Task: estimate the transition-state theory on r2SCAN+rVV10 result for tetrakis(dimethylamido)hafnium adsorbed on a full inhibitor layer of acetylacetone (enol) (bound by Hacac → C5H7O2* + ½ H2; 2.7 per nm²), less one molecule per cell, on clean W(110) surface (surface cell area 1.48 nm²) (remark: not checked against measurements; with estimated vibrations).
Answer: Arrhenius activation energy of molecular desorption (250 °C) 0.81 eV, log10 of the prefactor of molecular desorption in s⁻¹ (250 °C) 19.1, log10 of the rate constant of molecular desorption in s⁻¹ (150 °C) 9.5, log10 of the rate constant of molecular desorption in s⁻¹ (250 °C) 11.3 and log10 of the rate constant of molecular desorption in s⁻¹ (350 °C) 12.6

Q: What does transition-state theory on rev-vdW-DF2//r2SCAN+rVV10 give for HfCl4 adsorbed on a full inhibitor layer of acetic acid (bound by AcOH + OH* → C2H3O2* + H2O; 3.4 per nm²) on a-SiO2 with a surface OH coverage of 4.1 per nm² (surface cell area 1.45 nm²) (remark: not checked against measurements; one patch of a glass that a learned potential made; the slab has a lower form; with estimated vibrations)?
A: The Arrhenius activation energy of molecular desorption (250 °C) is 1.11 eV, the log10 of the rate constant of molecular desorption in s⁻¹ (150 °C) is 4.5, the log10 of the rate constant of molecular desorption in s⁻¹ (250 °C) is 7.1 and the log10 of the rate constant of molecular desorption in s⁻¹ (350 °C) is 8.8.

Task: estimate the transition-state theory on ωB97M-V//r2SCAN+rVV10 result for tricarbonyl(trimethylenemethane)ruthenium adsorbed on a full inhibitor layer of butanal (bound by butanal + H* → C4H9O*; 3.0 per nm²) on hydroxylated m-ZrO2(-111) slab carrying 4.5 bridging OH per nm² (surface cell area 1.33 nm²) (remark: not checked against measurements; with estimated vibrations).
Answer: Arrhenius activation energy of molecular desorption (250 °C) 0.56 eV, log10 of the rate constant of molecular desorption in s⁻¹ (150 °C) 10.9, log10 of the rate constant of molecular desorption in s⁻¹ (250 °C) 12.2 and log10 of the rate constant of molecular desorption in s⁻¹ (350 °C) 13.0

Q: What does transition-state theory on r2SCAN+rVV10 give for trimethylamine adsorbed on a-Al2O3 with a surface OH coverage of 7.2 per nm² (surface cell area 1.11 nm²) (remark: not checked against measurements; one patch of a glass that a learned potential made; the slab has a lower form)?
A: The Arrhenius activation energy of molecular desorption (250 °C) is 1.25 eV, the log10 of the prefactor of molecular desorption in s⁻¹ (250 °C) is 17.4, the log10 of the rate constant of molecular desorption in s⁻¹ (150 °C) is 2.5, the log10 of the rate constant of molecular desorption in s⁻¹ (250 °C) is 5.3, the log10 of the rate constant of molecular desorption in s⁻¹ (350 °C) is 7.3 and the log10 of the rate constant of molecular desorption in s⁻¹ (450 °C) is 8.6.

Task: estimate the transition-state theory on optB88-vdW//r2SCAN+rVV10 result for TiCl4 adsorbed on a full inhibitor layer of bis(dimethylamino)dimethylsilane (bound by SiMe2(NMe2)2 → SiC6H17N2* + ½ H2; 1.9 per nm²) on clean Ru(0001) surface (surface cell area 1.57 nm²) (remark: not checked against measurements; it binds more strongly between the inhibitors; the adsorbed precursor is ionized, so this holds only at about one per cell; with estimated vibrations).
Answer: Arrhenius activation energy of molecular desorption (250 °C) 0.89 eV, log10 of the rate constant of molecular desorption in s⁻¹ (150 °C) 5.6, log10 of the rate constant of molecular desorption in s⁻¹ (250 °C) 7.6 and log10 of the rate constant of molecular desorption in s⁻¹ (350 °C) 9.0

Q: What does transition-state theory on ωB97M-V//r2SCAN+rVV10 give for butyl(dimethylamino)dimethylsilane adsorbed on amorphous HfO2 with 6.7 OH per nm² (1.19 nm² cell) (remark: not checked against measurements; crowded by its periodic images; one patch of a glass that a learned potential made)?
A: The Arrhenius activation energy of molecular desorption (250 °C) is 1.47 eV, the log10 of the rate constant of molecular desorption in s⁻¹ (150 °C) is 2.8, the log10 of the rate constant of molecular desorption in s⁻¹ (250 °C) is 6.2, the log10 of the rate constant of molecular desorption in s⁻¹ (350 °C) is 8.4 and the log10 of the rate constant of molecular desorption in s⁻¹ (450 °C) is 10.1.

Task: estimate the transition-state theory on rev-vdW-DF2//r2SCAN+rVV10 result for HfCl4 adsorbed on a full inhibitor layer of butylamine (bound by BuNH2 → C4H11N*; 1.7 per nm²), less one molecule per cell, on amorphous Si3N4 film surface with NH2 and NH site densities of 4.3 and 4.3 nm⁻², respectively (surface cell area 1.16 nm²) (remark: not checked against measurements; one patch of a glass that a learned potential made; the slab has a lower form; with estimated vibrations).
Answer: Arrhenius activation energy of molecular desorption (250 °C) 2.43 eV, log10 of the rate constant of molecular desorption in s⁻¹ (150 °C) -10.2, log10 of the rate constant of molecular desorption in s⁻¹ (250 °C) -4.6 and log10 of the rate constant of molecular desorption in s⁻¹ (350 °C) -0.9

Task: estimate the transition-state theory on optB88-vdW//r2SCAN+rVV10 result for RuO4 adsorbed on a full inhibitor layer of benzotriazole (bound by benzotriazole → C6H4N3* + ½ H2; 5.0 per nm²), less one molecule per cell, on bare (100) face of TiN (surface cell area 1.78 nm²) (remark: not checked against measurements; it binds more strongly between the inhibitors; the adsorbed precursor is ionized, so this holds only at about one per cell; with estimated vibrations).
Answer: Arrhenius activation energy of molecular desorption (250 °C) 0.60 eV, log10 of the rate constant of molecular desorption in s⁻¹ (150 °C) 8.3, log10 of the rate constant of molecular desorption in s⁻¹ (250 °C) 9.7 and log10 of the rate constant of molecular desorption in s⁻¹ (350 °C) 10.6